formula; case; functional; remark; result
the aqueous reaction H2O + SiH(SiH3)3 → SiH(OH)(SiH3)2 + SiH4; undissociated molecules at 1 mol/L in pure water, no explicit solvent; r2SCAN-D4/SMD//B3LYP-D4; checked against only a few measurements; change in Gibbs energy on reaction at 25 °C -52.9 kJ mol⁻¹
isolated system of one neutral fluorine atom and one neutral strontium atom; lowest electronic state located, positive if the negative end points away from Sr; scalar-relativistic r2SCAN; -; "net electric dipole at a pair distance of 0.45 Å 3.03 D; net electric dipole at a pair distance of 0.5 Å 3.10 D; net electric dipole at a pair distance of 0.6 Å 2.67 D; net electric dipole at a pair distance of 0.7 Å 1.34 D; net electric dipole at a pair distance of 0.8 Å -2.09 D; net electric dipole at a pair distance of 0.9 Å -2.56 D"